Calculated properties

* the gas-phase protolysis Co(EtCp)2 + HI → Co(EtCp)I + EtCpH, EtCpH: 1-ethylcyclopentadiene: ωB97X-D3(BJ) d(Co-C) for the reacting bond of reactant 1 2.08 angstrom, Mayer's bond order for the reacting cobalt-carbon bond in the first-listed reactant 2.16, first reactant's Hirshfeld charge on cobalt 0.11 e, reacting H-I bond distance in reactant 2 1.61 angstrom, Mayer bond index for the H-I bond that reacts in the second reactant 0.99